Simulation summary

According to r²SCAN, Al3Sc (Pm-3m) (L12, pulled along [111], free to relax laterally and in shear) has an interatomic distance of the most elongated Al-Sc neighbor pair at 12.5% strain in tension of 3.121 Å, an interatomic distance of the most elongated Al-Sc neighbor pair at 15% strain in tension of 3.171 Å, an interatomic distance of the most elongated Al-Sc neighbor pair at 17.5% strain in tension of 3.220 Å, an interatomic distance of the most elongated Al-Sc neighbor pair at 20% strain in tension of 3.270 Å, an interatomic distance of the most elongated Al-Sc neighbor pair at 22.5% strain in tension of 3.320 Å and an interatomic distance of the most elongated Al-Sc neighbor pair at 25% strain in tension of 3.371 Å.